{"formula": "4H-SiC", "sg": "P6_3mc", "case": "Hf-for-Si substitution (Hf_Si), 4H polytype, quasi-cubic (k) Si site, neutral, 1e20 defects/cm³, 300 K, relaxation-time approximation", "xc": "PBEsol (partly with r²SCAN force constants) + T-matrix and Boltzmann transport", "remark": "the same calculation in r2SCAN missed its lab check; from a small supercell, whose images affect the defect strongly", "frequency below which phonons contribute 50% of κ_L [THz]": 6.0, "MFP at the 50% point of the phonon thermal conductivity accumulation function [nm]": 81}
{"formula": "zinc-blende InP", "sg": "F-43m", "case": "W on In's site, charge +1, 2 unpaired electrons, no free-carrier scattering, 1e20 defects/cm³, 300 K, relaxation-time approximation", "xc": "PBEsol (partly with r²SCAN force constants) + T-matrix and Boltzmann transport", "remark": "the same calculation in r2SCAN missed its lab check on dopants that give free carriers; the defect's scattering is probably a little low; leaves out scattering by the defect's spin or reorientation", "frequency below which phonons contribute 50% of κ_L [THz]": 1.2, "MFP at the 50% point of the phonon thermal conductivity accumulation function [nm]": 430}
{"formula": "cubic diamond (C)", "case": "interstitial N (N_i), charge +1, no free-carrier scattering, 1e20 defects/cm³, 300 K, relaxation-time approximation", "xc": "PBEsol (partly with r²SCAN force constants) + T-matrix and Boltzmann transport", "remark": "the same calculation in r2SCAN missed its lab check on dopants that give free carriers; from a small supercell, whose images affect the defect strongly; the force constants are rough", "frequency below which phonons contribute 50% of κ_L [THz]": 5.2, "MFP at the 50% point of the phonon thermal conductivity accumulation function [nm]": 1800}
{"formula": "hexagonal GaN", "case": "Ge-for-Ga substitution (Ge_Ga), charge +1, no free-carrier scattering, 1e20 defects/cm³, 300 K, relaxation-time approximation", "xc": "PBEsol (partly with r²SCAN force constants) + T-matrix and Boltzmann transport", "remark": "the same calculation in r2SCAN missed its lab check on dopants that give free carriers; the defect's scattering is probably a little low", "frequency below which phonons contribute 50% of κ_L [THz]": 2.9, "MFP at the 50% point of the phonon thermal conductivity accumulation function [nm]": 470}
{"formula": "ZnInGaO4", "sg": "R3m", "case": "Sb on In's site, ordered model, charge +2, no free-carrier scattering, 1e20 defects/cm³, 300 K, relaxation-time approximation", "xc": "PBEsol (partly with r²SCAN force constants) + T-matrix and Boltzmann transport", "remark": "the same calculation in r2SCAN missed its lab check on dopants that give free carriers; the defect's scattering is probably a little low; the real, disordered material conducts heat much less well", "frequency below which phonons contribute 50% of κ_L [THz]": 1.6, "MFP at the 50% point of the phonon thermal conductivity accumulation function [nm]": 220}
{"formula": "rock salt MgO", "case": "C-for-O substitution (C_O), charge -2, no free-carrier scattering, 1e20 defects/cm³, 300 K, relaxation-time approximation", "xc": "r²SCAN + T-matrix and Boltzmann transport", "remark": "this method missed its lab check on dopants that give free carriers; the defect's scattering is probably a little low", "frequency below which phonons contribute 50% of κ_L [THz]": 5.9, "MFP at the 50% point of the phonon thermal conductivity accumulation function [nm]": 42}
{"formula": "wurtzite AlN", "sg": "P6_3mc", "case": "O-for-N substitution (O_N), charge -1, O relaxed off the site, no free-carrier scattering, 1e20 defects/cm³, 300 K, relaxation-time approximation", "xc": "r²SCAN + T-matrix and Boltzmann transport", "remark": "this method missed its lab check on dopants that give free carriers; the defect's scattering is probably a little low", "frequency below which phonons contribute 50% of κ_L [THz]": 6.0, "MFP at the 50% point of the phonon thermal conductivity accumulation function [nm]": 74}
{"formula": "bixbyite In2O3", "sg": "Ia-3", "case": "Y on In's site, C2-symmetric In site, neutral, 1e20 defects/cm³, 300 K, relaxation-time approximation", "xc": "HSE06 (partly with r²SCAN force constants) + T-matrix and Boltzmann transport", "remark": "the same calculation in r2SCAN missed its lab check", "frequency below which phonons contribute 50% of κ_L [THz]": 1.6, "MFP at the 50% point of the phonon thermal conductivity accumulation function [nm]": 120}
{"formula": "diamond cubic Si", "sg": "Fd-3m", "case": "interstitial Mg, charge +2, no free-carrier scattering, 1e20 defects/cm³, 300 K, relaxation-time approximation", "xc": "HSE06 (partly with r²SCAN force constants) + T-matrix and Boltzmann transport", "remark": "the same calculation in r2SCAN missed its lab check on dopants that give free carriers", "frequency below which phonons contribute 50% of κ_L [THz]": 1.9, "MFP at the 50% point of the phonon thermal conductivity accumulation function [nm]": 1300}
{"formula": "monoclinic ZrO2", "sg": "P2_1/c", "case": "As-for-Zr substitution (As_Zr), charge -1, no free-carrier scattering, 1e20 defects/cm³, 300 K, relaxation-time approximation", "xc": "PBEsol (partly with r²SCAN force constants) + T-matrix and Boltzmann transport", "remark": "the same calculation in r2SCAN missed its lab check on dopants that give free carriers; the defect's scattering is probably a little low; the host's anharmonic force constants fit less well than usual", "frequency below which phonons contribute 50% of κ_L [THz]": 2.7, "MFP at the 50% point of the phonon thermal conductivity accumulation function [nm]": 28}
{"formula": "zinc blende AlP", "sg": "F-43m", "case": "As-for-Al substitution (As_Al), charge +2, no free-carrier scattering, 1e20 defects/cm³, 300 K, relaxation-time approximation", "xc": "PBEsol (partly with r²SCAN force constants) + T-matrix and Boltzmann transport", "remark": "the same calculation in r2SCAN missed its lab check on dopants that give free carriers; the defect's scattering is probably a little low", "frequency below which phonons contribute 50% of κ_L [THz]": 2.2, "MFP at the 50% point of the phonon thermal conductivity accumulation function [nm]": 270}
{"formula": "alpha-Al2O3", "sg": "R-3c", "case": "Mo-for-Al substitution (Mo_Al), neutral, 3 unpaired electrons, 1e20 defects/cm³, 300 K, relaxation-time approximation", "xc": "HSE06 (partly with r²SCAN force constants) + T-matrix and Boltzmann transport", "remark": "the same calculation in r2SCAN missed its lab check; leaves out scattering by the defect's spin or reorientation", "frequency below which phonons contribute 50% of κ_L [THz]": 4.1, "MFP at the 50% point of the phonon thermal conductivity accumulation function [nm]": 45}
{"formula": "Ge-I", "case": "substitutional Li atom (Li_Ge), charge -3, Li relaxed off the site, like an interstitial beside a vacancy, no free-carrier scattering, 1e20 defects/cm³, 300 K, relaxation-time approximation", "xc": "r²SCAN + T-matrix and Boltzmann transport", "remark": "this method missed its lab check on dopants that give free carriers; rough, as its electronic state depends on the k-points; rough, as an atom is too loosely held to be harmonic; sensitive to a small gap between the defect's levels", "frequency below which phonons contribute 50% of κ_L [THz]": 0.80, "MFP at the 50% point of the phonon thermal conductivity accumulation function [nm]": 1100}
{"formula": "zinc blende GaAs", "case": "Si-for-As substitution (Si_As), charge -1, no free-carrier scattering, 1e20 defects/cm³, 300 K, relaxation-time approximation", "xc": "PBEsol (partly with r²SCAN force constants) + T-matrix and Boltzmann transport", "remark": "the same calculation in r2SCAN missed its lab check on dopants that give free carriers; the defect's scattering is probably a little low", "frequency below which phonons contribute 50% of κ_L [THz]": 1.5, "MFP at the 50% point of the phonon thermal conductivity accumulation function [nm]": 240}
{"formula": "BN", "sg": "F-43m", "case": "Ta on B's site, charge +2, no free-carrier scattering, 1e20 defects/cm³, 300 K, relaxation-time approximation", "xc": "r²SCAN + T-matrix and Boltzmann transport", "remark": "this method missed its lab check on dopants that give free carriers; the defect's scattering is probably a little low", "frequency below which phonons contribute 50% of κ_L [THz]": 13, "MFP at the 50% point of the phonon thermal conductivity accumulation function [nm]": 65}
{"formula": "zinc-blende InAs", "sg": "F-43m", "case": "Se on As's site, charge +1, no free-carrier scattering, 1e20 defects/cm³, 300 K, relaxation-time approximation", "xc": "PBEsol (partly with r²SCAN force constants) + T-matrix and Boltzmann transport", "remark": "the same calculation in r2SCAN missed its lab check on dopants that give free carriers; the defect's scattering is probably a little low; the host's gap nearly or wholly closes in this functional", "frequency below which phonons contribute 50% of κ_L [THz]": 0.99, "MFP at the 50% point of the phonon thermal conductivity accumulation function [nm]": 320}
{"formula": "beta-Si3N4", "sg": "P63/m", "case": "Y on Si's site, charge -1, no free-carrier scattering, 1e20 defects/cm³, 300 K, relaxation-time approximation", "xc": "HSE06 (partly with r²SCAN force constants) + T-matrix and Boltzmann transport", "remark": "the same calculation in r2SCAN missed its lab check on dopants that give free carriers; the defect's scattering is probably a little low; this method makes the pure crystal's conductivity far too high", "frequency below which phonons contribute 50% of κ_L [THz]": 4.1, "MFP at the 50% point of the phonon thermal conductivity accumulation function [nm]": 55}
{"formula": "cubic GaP", "case": "Cl-for-P substitution (Cl_P), charge +2, no free-carrier scattering, 1e20 defects/cm³, 300 K, relaxation-time approximation", "xc": "PBEsol (partly with r²SCAN force constants) + T-matrix and Boltzmann transport", "remark": "the same calculation in r2SCAN missed its lab check on dopants that give free carriers; the defect's scattering is probably a little low", "frequency below which phonons contribute 50% of κ_L [THz]": 1.3, "MFP at the 50% point of the phonon thermal conductivity accumulation function [nm]": 590}
{"formula": "beta-Ga2O3", "sg": "C2/m", "case": "W on Ga's site, octahedral Ga site, charge +3, no free-carrier scattering, 1e20 defects/cm³, 300 K, relaxation-time approximation", "xc": "r²SCAN + T-matrix and Boltzmann transport", "remark": "this method missed its lab check on dopants that give free carriers; the defect's scattering is probably a little low; the change in the bonds probably reaches beyond the atoms calculated", "frequency below which phonons contribute 50% of κ_L [THz]": 2.2, "MFP at the 50% point of the phonon thermal conductivity accumulation function [nm]": 34}